| formula | space group | system | method | remark | Hf-177 isotropic HFCC [MHz] | ¹⁷⁷Hf dipolar HFC A_dip (A∥ = A_iso + 2A_dip) [MHz] |
|---|---|---|---|---|---|---|
| HfSiO4 | I41/amd | vanadium (V, which isn't a vacancy) on Hf's site, charge -2, spin 3/2, about C2v symmetry, nucleus: Hf with 8 O at 2.06 to 2.31 Å, 3.44 Å from the atom with the most spin, mean of 2 alike | DD-PBE0 on HSE06 geometries | hardly checked against measurements for such a metal; the isotropic part lacks core polarization | 1.92 | 0.10 |
| monoclinic HfO₂ | P2₁/c | zirconium-oxygen pair (Zr_Hf–Oᵢ), charge -1, spin 1/2, about C1 symmetry, nucleus: Hf with 7 O at 2.05 to 2.24 Å, 3.18 Å from the atom with the most spin | PBEsol on HSE06 geometries | this charge is never the stable one; the isotropic part lacks core polarization | -9.63 | -0.32 |
| HfZrO4 | Pc | Si on Hf's site next to a vacancy of O, polar orthorhombic phase, Hf and Zr in alternate (001) planes, charge -1, spin 1/2, on the O site with 2 Hf and 1 Zr at a mean 2.11 Å, about C1 symmetry, nucleus: Hf with 6 O at 2.01 to 2.28 Å, 3.29 Å from the atom with the most spin | DD-PBE0 on HSE06 geometries | the isotropic part lacks core polarization | 24.7 | 3.02 |
| alpha-Al₂O₃ | - | fluorine-hafnium pair (FO–HfAl), charge -1, spin 1/2, about C1 symmetry, nucleus: Hf with 5 O at 2.05 to 2.37 Å and 1 F at 2.11 Å, part of the defect and with the most spin | PBEsol on HSE06 geometries | hardly checked against measurements for such a metal; the orbital term is left out, and may be large; the isotropic part lacks core polarization | 17.5 | -17.6 |
| beta-Ga2O3 | C2/m | Be on Ga's site next to Hf on Ga's site, charge +1, spin 1/2, on the Ga site with 4 O at a mean 1.84 Å and the Ga site with 6 O at a mean 2.00 Å, about C1 symmetry, nucleus: Hf with 6 O at 2.02 to 2.13 Å, part of the defect, 4.68 Å from the atom with the most spin | HSE06 hybrid DFT | the isotropic part lacks core polarization | 0.04 | 0.04 |